Formula  Symmetry  Case  Method  Remark  Result
Pca2₁ HfO₂ with 12.5% Sc on cation sites, compensated by vacancies on 3.12% of O sites  -  Hf₂₈Sc₄O₆₂ SQS supercell, one configuration, matched to the polar phase's (111) plane at +2% biaxial strain, own lowest-energy orientation  DFT (r2SCAN)  not checked against measurements  film energy relative to the polar orthorhombic phase (Pca2_1) film 0.0 meV per formula unit
beta-Ga₂O₃  C2/m, #12  point defect Sr(Ga), 0 charge state, spin-1/2, at the Ga site with 6 O neighbors at an average distance of 2.00 Å, near-C1 symmetry  DD-PBE0 on HSE06 geometries  a lower, rearranged state exists  summed spin population Σρ(Ga) -0.02 electrons; summed spin population Σρ(O) 1.00 electrons; summed spin population Σρ(Sr) 0.01 electrons
Ni₃Si  Pm3̄m, #221  Inᵢ migration  optB86b-vdW on r2SCAN geometries  not checked against measurements; a lower, disordered structure isn't counted  E_m (3D) 1.91 eV; dissolution energy of In at the rate-limiting saddle point (reference: bulk indium) 6.63 eV
Cu  Fm-3m  cleavage through a sheet of Y on Cu sites in the (100) plane, 3.92 Y per nm² or 1 per 4 primitive cells of the plane, neutral cell, cut between atomic planes 1.79 Å apart  RPBE on rescaled r2SCAN geometries  the same calculation in r2SCAN missed its lab check  change in relaxed work of separation per Y atom (bulk-to-surface segregation energy, negative if embrittling) -1.37 eV; relative change in relaxed work of separation with respect to the pure crystal -32.7 %
N₂H₄ adsorbed at the bare (110) facet of GaAs  -  molecular adsorption, coverage 0.74 nm⁻²  r2SCAN+rVV10  -  adsorbate net charge from Bader analysis 0.08 e; vacuum level shift ΔE_vac due to adsorption -0.44 eV
8-formula-unit CaTiO₃ perovskite supercell with 4 Sr substituted for Ca and 4 Hf for Ti  -  single quasirandom supercell with P1 symmetry at zero stress, pseudocubic axes a, b, c from shortest to longest  r2SCAN+rVV10  not checked against measurements; the perovskite cell's tilts and polarity may come from its cation order  maximum lattice angle deviation from 90° 0.1 degrees
InP  F4̄3m, #216  substitutional Si on the P site at the P core of the undissociated 60° dislocation, Burgers vector 1/2⟨110⟩, line along ⟨110⟩, glide plane (111), core structure: glide set, with a 5/7 ring and a single period, one defect per 16.7 Å of line  DFT (r2SCAN)  -  shortest interatomic distance from Si in the bulk crystal (charge state -1) 2.53 angstrom; Löwdin charge of Si in the bulk, charge state -1 -0.29 e
Al_4/Ge(100)-p(2×2), clean, asymmetric dimers  -  lowest-energy structure found, unreacted with the surface  HSE06+D3(BJ)//r2SCAN+rVV10  the same calculation in r2SCAN+rVV10 missed its lab check; the intact adatom is only metastable  energy per atom to break the cluster up completely into isolated adatoms on the surface 0.52 eV